{"formula": "3R-molybdenum disulfide", "case": "Zn interstitial", "xc": "r2SCAN+rVV10 with HSE06 band edges", "remark": "a further charge may be stable; a lower state may be missing", "max. stable charge state q [e]": 2, "lowest stable defect charge state [e]": 0.00}
{"formula": "Si–O bond-breaking reaction of Si(OSiH3)2(OH)-OSiH3 (SiO2 cluster model) in water with NH2OH as the O-nucleophile", "case": "3 further explicit waters, etchant at 1 mol/L, associative path", "xc": "r2SCAN-D4/SMD//B3LYP-D4", "remark": "this method missed its lab check", "relative Gibbs energy of the pre-reactive complex (25 °C, separated reactants as zero) [kJ/mol]": 14.6, "Gibbs energy of activation Δ‡G for TS1 measured from the isolated reactants (formation of the Si-O bond, 25 °C) [kJ/mol]": 37.5, "Gibbs energy change from the separated reactants to the first intermediate (adduct) at 25 °C [kJ/mol]": 27.3, "G(INT2, adduct) − G(separated reactants) at 25 °C [kJ/mol]": 82.9, "Gibbs free energy of the product complex relative to the separated reactants at 25 °C [kJ/mol]": 38.7}
{"formula": "Y–Ce co-doped polar o-phase Hf0.5Zr0.5O2 (Pca2_1) with Y on 12.5% and Ce on 6.25% of cation sites, compensated by vacancies on 3.12% of O sites", "case": "stress-free, one quasi-random Hf13Zr13Y4Ce2O62 cell, lowest unconstrained path found for polarization reversal in 32 formula units", "xc": "r2SCAN+rVV10", "remark": "not checked against measurements; the polar phase is strongly distorted; a more distorted form of the stress-free polar phase is lower", "polarization reversal barrier [meV per formula unit]": 72.8}
{"formula": "clean Mo(110) surface", "case": "reaction thiophene → C4H4S* (with its ring open), 1.12 nm² cell", "xc": "r2SCAN+rVV10", "remark": "this method missed its lab check on barriers; the saddle may be that of another motion", "energy barrier with respect to the adsorbed state [eV]": 0.05, "E_TS − E(separated reactants) [eV]": -2.82}
{"formula": "gas-phase reaction AsH2Et → AsH2 + Et", "xc": "ωB97M(2)//PBE0-D3(BJ)", "bond-breaking enthalpy at 298 K [kJ/mol]": 261.4}
{"formula": "m-hafnium oxide", "case": "Cu interstitial, charge +1, atom: O with 1 Cu at 1.91 Å and 3 Hf at 2.11 to 2.20 Å, 1.9 Å from the defect", "xc": "r2SCAN ΔSCF", "remark": "such values missed their lab check", "O 1s XPS chemical shift vs. the equivalent site in the defect-free crystal [eV]": 0.81, "O 1s core-level binding energy shift relative to the average over O sites in the perfect crystal [eV]": 0.57, "O 1s initial-state CLS vs. the equivalent site in defect-free bulk [eV]": 0.93, "screening contribution to the O 1s binding-energy shift with respect to the corresponding site in the pristine crystal [eV]": -0.12}
{"formula": "single Ru atom adsorbed on Ta(110) at a biaxial strain of −3%", "xc": "transition-state theory on r2SCAN+rVV10", "remark": "not checked against measurements", "Γ_hop per path in the easiest direction at 25 °C [s⁻¹]": 34, "Γ_hop per path in the easiest direction at 100 °C [s⁻¹]": 4800, "Γ_hop per path in the easiest direction at 250 °C [s⁻¹]": 1.4e+06, "Γ_hop per path in the easiest direction at 400 °C [s⁻¹]": 3.1e+07}
{"formula": "substitutional N on the O site in amorphous In-Ga-O (In:Ga = 1:1)", "case": "at an O site originally bonded to Ga at 1.82 Å, In at 2.03 Å, Ga at 2.11 Å", "xc": "r²SCAN", "remark": "a learned potential made the glass; not checked against measurements, and a related check on crystals missed; a single hole may be bound too weakly; one site in one model; includes a lasting rearrangement of the glass", "(+/0) defect level below the bottom of the conduction band [eV]": 0.47, "(0/−) defect level below the bottom of the conduction band [eV]": 0.68, "(+/0) defect level above the top of the valence band [eV]": 1.27, "(0/−) defect level above the top of the valence band [eV]": 1.06}
{"formula": "polar orthorhombic (Pca21) HfO2 with Al on 6.25% of the cation sites and compensating vacancies on 1.56% of the O sites", "case": "(001) film at +1% biaxial strain, one quasi-random Hf30Al2O63 cell, single domain, axis 1 the long one and 3 along the polarization as counted from fluorite", "xc": "r2SCAN+rVV10", "remark": "not checked against measurements", "elastic tensor component C44 [GPa]": 79, "elastic tensor component C55 [GPa]": 60, "elastic tensor component C66 [GPa]": 98}
{"formula": "surface reaction H2O2(ads) + Cl(ads) → OOH(ads) + HCl(ads) on Ni(111)", "xc": "harmonic transition-state theory on r2SCAN+rVV10//rev-vdW-DF2", "remark": "the same calculation in rev-vdW-DF2 missed its lab check on barriers; only an estimate, as no saddle converged; a reactant or product has no intact minimum", "log₁₀(k_1/s⁻¹), forward step, per site with θ = 1 for each adsorbed reactant, T = 200 °C": 3.3, "log₁₀(k_1/s⁻¹), forward step, per site with θ = 1 for each adsorbed reactant, T = 300 °C": 4.9, "log₁₀(k_1/s⁻¹), forward step, per site with θ = 1 for each adsorbed reactant, T = 400 °C": 6.0}
{"formula": "amorphous SiO2 surface with an OH density of 4.1 nm⁻²", "case": "bis(ethylcyclopentadienyl)ruthenium adsorbed on a full inhibitor layer of butyl(dimethylamino)dimethylsilane (bound by SiMe2(nBu)(NMe2) + H* → SiC6H15* + C2H7N; 2.1 per nm²), less one molecule per cell,, 1.45 nm² cell, gas at 10 Pa", "xc": "transition-state theory on ωB97M-V//r2SCAN+rVV10", "remark": "not checked against measurements; one patch of a glass that a learned potential made; the slab has a lower form; with estimated vibrations", "common logarithm of the fraction of sites occupied by the intact molecule at equilibrium at 250 °C, disregarding reactions": -3.3}
{"formula": "Pt5Bi8I3", "sg": "C2/m", "case": "r2SCAN structure, axes b < c < a", "xc": "r2SCAN+SOC + Boltzmann transport with a constant relaxation time", "remark": "the same calculation in r2SCAN missed its lab check on Hall coefficients for a constant mean free path; without dispersion, so weakly bound layers or chains may lie too far apart; so anisotropic that a polycrystal's value can lie far from the mean", "directionally averaged low-field Hall coefficient R_0 at T = 295 K [×10⁻¹⁰ m³/C]": -0.369}